DFT results

Calculations on Cu on Zn's site at the S core of the 30° Shockley partial in ZnS (F-43m) (Burgers vector 1/6⟨112⟩, line along ⟨110⟩, glide plane (111), core structure: glide set, unreconstructed, one defect per 15.2 Å of line) with r²SCAN (remark: not checked against measurements; includes the potential of a charged line, which depends on the cell) yield a transition level above the bulk valence band (+1/0, at the core) of 1.08 eV and a transition level above the bulk valence band (0/-1, at the core) of 1.44 eV.